Computed values

Crystal, Symmetry, Functional, Remark, ΔHf [eV/atom], experimental value
PtCo₂Cu₂Al₅, "C2/m, #12", MACE-MPA-0 (machine-learned potential), -, -0.5, -
LaCu₅, "F4̄3m, #216", HSE06, -, -0.1, "LaCu5 (P6/mmm): formation enthalpy -75.7 kJ/mol, or -0.131 eV/atom (298 K)"
BaFeMnP₂, "I4̄m2, #119", MACE-MPA-0 (machine-learned potential), -, -0.8, -
BaCaScNbO₆, "R3, #146", GGA-PBEsol, -, -3.2, -
Sr8Te3SeH8, C2/m, AM05, doubtful: it includes the strain energy of another functional's geometry, -1.2, -
Li₃GaTe₄, "I4̄2m, #121", GGA-PBEsol, -, -0.5, -
GaAlAs₂, "P6₃mc, #186", r²SCAN+D3(BJ), -, -0.2, -
MnRu₃Ga₄, "P4/mmm, #123", PET-OMat-S (machine-learned potential), -, -0.2, -